DFT results

| Crystal | Functional | Remark | log10 of the high-pressure-limit rate constant in s⁻¹ at 200 °C | log10 of the high-pressure-limit rate constant in s⁻¹ at 300 °C | log10 of the high-pressure-limit rate constant in s⁻¹ at 400 °C |
|---|---|---|---|---|---|
| gas-phase reaction InMe2(NHiPr) → InMe2(NH2) + propene | transition-state theory on r²SCAN-D4//PBE0-D3(BJ) | not checked against measurements | -14.7 | -9.7 | -6.2 |
| the gas-phase reaction InH2(iPr) → InH3 + propene | transition-state theory on PBE0-D3(BJ) | not checked against measurements | -2.9 | -0.2 | 1.8 |
| gas-phase reaction GaMe2Et → GaHMe2 + C2H4 | transition-state theory on CCSD(T)//PBE0-D3(BJ) | not checked against measurements | -4.5 | -1.5 | 0.6 |
| gas-phase reaction B(NHMe)3 → BH(NHMe)2 + HN=CH2 | transition-state theory on CCSD(T)//PBE0-D3(BJ) | not checked against measurements | -22.8 | -16.6 | -12.2 |
| the gas-phase reaction Ba(OiPr)2 → Ba(OH)(OiPr) + propene | transition-state theory on CCSD(T)//PBE0-D3(BJ) | not checked against measurements | -14.9 | -9.9 | -6.4 |
| gas-phase reaction SnH3I → SnH2 + HI | transition-state theory on r²SCAN-D4//PBE0-D3(BJ) | not checked against measurements; the saddle lies below the separated products | -4.0 | -0.5 | 1.6 |
| gas-phase reaction Ba(OtBu)2 → Ba(OH)(OtBu) + Me2C=CH2 | transition-state theory on r²SCAN-D4//PBE0-D3(BJ) | not checked against measurements | -14.8 | -9.9 | -6.5 |
| gas-phase reaction GeCl3(NEtMe) → GeCl3(NHMe) + C2H4 | transition-state theory on ωB97M(2)//PBE0-D3(BJ) | not checked against measurements | -20.2 | -14.3 | -10.2 |
| the gas-phase reaction SiCl3(NEt2) → SiCl3(NHEt) + C2H4 | transition-state theory on ωB97M(2)//PBE0-D3(BJ) | not checked against measurements | -20.9 | -14.8 | -10.5 |
| gas-phase reaction AlMe2(NEt2) → AlMe2(NHEt) + C2H4 | transition-state theory on ωB97M-V//PBE0-D3(BJ) | not checked against measurements | -18.7 | -13.0 | -9.0 |
| gas-phase reaction Mo(OtBu)4 → Mo(OH)(OtBu)3 + Me2C=CH2 | transition-state theory on ωB97M(2)//ωB97M-V | not checked against measurements; the functionals disagree widely; a ground state's spin is unsure; the program warned about an electronic state; the products need a change of spin | -11.7 | -7.2 | -4.1 |
| gas-phase reaction Si(NMe2)3(NEt2) → Si(NHEt)(NMe2)3 + C2H4 | transition-state theory on CCSD(T)//PBE0-D3(BJ) | not checked against measurements | -18.7 | -13.1 | -9.2 |
| the gas-phase reaction ZrCp2(OtBu)2 → ZrCp2(OH)(OtBu) + Me2C=CH2 | transition-state theory on ωB97M-V//PBE0-D3(BJ) | not checked against measurements | -15.0 | -10.0 | -6.5 |
| gas-phase reaction PH2(iPr) → PH3 + propene | transition-state theory on PBE0-D3(BJ) | not checked against measurements | -16.8 | -11.5 | -7.7 |
| gas-phase reaction Zr(NMe2)3(NEt2) → Zr(NHEt)(NMe2)3 + C2H4 | transition-state theory on ωB97M(2)//PBE0-D3(BJ) | not checked against measurements | -17.2 | -11.9 | -8.1 |
| gas-phase reaction GaMe2(nPr) → GaHMe2 + propene | transition-state theory on PBE0-D3(BJ) | not checked against measurements | -2.6 | 0.1 | 2.1 |
| gas-phase reaction SiH3(iPr) → SiH4 + propene | transition-state theory on r²SCAN-D4//PBE0-D3(BJ) | not checked against measurements | -21.5 | -15.5 | -11.2 |
| gas-phase reaction SiMe3(OMe) → SiHMe3 + HCHO | transition-state theory on PBE0-D3(BJ) | not checked against measurements | -20.8 | -15.0 | -10.8 |
| gas-phase reaction GaH2(OtBu) → GaH2(OH) + Me2C=CH2 | transition-state theory on CCSD(T)//PBE0-D3(BJ) | not checked against measurements | -14.2 | -9.3 | -5.8 |
| gas-phase reaction SiH2(NEt2)2 → SiH(NEt2) + HNEt2 | transition-state theory on CCSD(T)//PBE0-D3(BJ) | not checked against measurements | -18.3 | -12.8 | -8.9 |
| the gas-phase reaction Ti(OiPr)4 → TiH(OiPr)3 + Me2CO | transition-state theory on ωB97M(2)//PBE0-D3(BJ) | not checked against measurements; the saddle lies below the separated products | -7.8 | -4.0 | -1.3 |
| gas-phase reaction As(NEt2)3 → As(NHEt)(NEt2)2 + C2H4 | transition-state theory on ωB97M-V//PBE0-D3(BJ) | not checked against measurements | -16.2 | -11.0 | -7.4 |
| gas-phase reaction MoO2HF → MoO2 + HF | transition-state theory on ωB97M-V | not checked against measurements; the saddle lies below the separated products; the program warned about an electronic state; the products need a change of spin | -17.5 | -12.0 | -8.2 |
| the gas-phase reaction BiH2(NHtBu) → BiH2(NH2) + Me2C=CH2 | transition-state theory on ωB97M-V//PBE0-D3(BJ) | not checked against measurements | -15.7 | -10.6 | -7.0 |
| gas-phase reaction SiH3Ph → SiH2 + C6H6 | transition-state theory on ωB97M-V//PBE0-D3(BJ) | not checked against measurements | -17.5 | -12.0 | -8.1 |
| the gas-phase reaction GaH2(vinyl) → GaH + C2H4 | transition-state theory on ωB97M-V//PBE0-D3(BJ) | not checked against measurements | -15.4 | -10.4 | -6.8 |
| gas-phase reaction BMe2(vinyl) → BHMe2 + C2H2 | transition-state theory on CCSD(T)//PBE0-D3(BJ) | not checked against measurements | -11.6 | -7.3 | -4.2 |
| gas-phase reaction InCl2(NEtMe) → InHCl2 + MeN=CHMe | transition-state theory on r²SCAN-D4//PBE0-D3(BJ) | not checked against measurements | -2.1 | 0.6 | 2.6 |
| gas-phase reaction InH2(NEtMe) → InH2(NHMe) + C2H4 | transition-state theory on CCSD(T)//PBE0-D3(BJ) | not checked against measurements | -16.8 | -11.4 | -7.7 |
| gas-phase reaction GaMe2(NEt2) → GaHMe2 + EtN=CHMe | transition-state theory on PBE0-D3(BJ) | not checked against measurements | -3.1 | -0.2 | 1.8 |
| the gas-phase reaction AsH2(NEtMe) → AsH + HNEtMe | transition-state theory on r²SCAN-D4//PBE0-D3(BJ) | not checked against measurements; the products need a change of spin | -4.7 | -1.6 | 0.6 |
| gas-phase reaction Zr(NMe2)3(OMe) → ZrH(NMe2)3 + HCHO | transition-state theory on ωB97M-V//PBE0-D3(BJ) | not checked against measurements; the saddle lies below the separated products | -13.5 | -8.8 | -5.5 |